{"compound": "Ag1 F6 Ga1 Sn1", "space_group": "P3, No. 143", "system": "-1.5% (0001) biaxial strain", "method": "r²SCAN", "remark": "doubtful: two programs disagree under PBEsol", "lattice constant c [Å]": 4.616, "mean distance to the nearest neighbour [Å]": 2.010, "shortest distance from Ag to its first shell of neighbours [Å]": 2.507, "longest distance from Ag to its first shell of neighbours [Å]": 2.537}